Computed values

According to r²SCAN, the Σ9 (552)/(-1-12)[1-10] asymmetric tilt grain boundary in CsCl-type NiAl (remark: may depend on the cell's size) has a maximum interstitial hole radius (hole center to nearest nucleus) of 2.01 Å.
At the r²SCAN level, the Σ3 [1$\bar{1}$0] asymmetric tilt CSL boundary joining the (11$\bar{1}$) and ($\bar{1}$$\bar{1}$5) planes in diamond-cubic carbon (remark: a lower structure may exist; the boundary was relaxed in a higher electronic state) shows a maximum interstitial hole radius (hole center to nearest nucleus) of 1.87 Å.
According to r²SCAN, the asymmetric 25.9° tilt grain boundary about [111], (-9 16 -7)/(-1 1 0) in fcc Cu has a distance from the center of the largest interstitial hole to the nearest nucleus of 1.93 Å.
At the r²SCAN level, the 61-degree asymmetric boundary joining the ($\bar{7}$ $\bar{1}$ 2) and ($\bar{5}$ 3 2) faces of two MnP-type RhSi grains (remark: a lower structure may exist) shows a distance from the center of the largest interstitial hole to the nearest nucleus of 2.20 Å.
At the r²SCAN level, the asymmetric 21.8° grain boundary (1 -5 3)/(1 -17 5) (Σ21) in bcc W shows a distance from the center of the largest interstitial hole to the nearest nucleus of 2.22 Å.
According to r²SCAN, the Σ21 (4-21)[11-2] symmetric tilt grain boundary in rock-salt TaC has a maximum interstitial hole radius (hole center to nearest nucleus) of 2.17 Å.
At the r²SCAN level, the Σ13 (320)[001] symmetric tilt grain boundary in bcc Fe (remark: r2SCAN probably overstates its magnetism; may depend on the cell's size) shows a maximum interstitial hole radius (hole center to nearest nucleus) of 2.03 Å.
At the r²SCAN level, the Σ27 (115)[1-10] symmetric tilt grain boundary in fcc Ir shows a maximum interstitial hole radius (hole center to nearest nucleus) of 2.08 Å.
At the r²SCAN level, the Σ11 (441)/(-2-25)[1-10] asymmetric tilt grain boundary in bcc Ta (remark: may depend on the cell's size) shows a maximum interstitial hole radius (hole center to nearest nucleus) of 2.14 Å.
According to r²SCAN, the Σ83 (735)[11-2] symmetric tilt grain boundary in fluorite NiSi2 has a maximum interstitial hole radius (hole center to nearest nucleus) of 2.44 Å.
According to r²SCAN, a (31$\bar{4}$2) twin in hexagonal close-packed rhenium (remark: may depend on the cell's size) has a maximum interstitial hole radius (hole center to nearest nucleus) of 2.23 Å.
At the r²SCAN level, the FCC Ag grain boundary (Σ9, asymmetric tilt, axis [1$\bar{1}$0], planes (771)/($\bar{5}$$\bar{5}$7)) (remark: a lower structure may exist) shows a maximum interstitial hole radius (hole center to nearest nucleus) of 2.25 Å.